compound & symmetry & system & theory & remark & result \\
\hline
Cu2Sb-type manganese aluminum germanide(100) slab & P4/nmm & slab thickness = 7.8 Å & DFT-PBE & - & surface energy per unit area 1.37 J/m² \\
ordered InTe₀.₂₅Se₀.₂₅S₀.₅ & - & 2D form & DFT-PBE & doubtful & EA 4.61 eV \\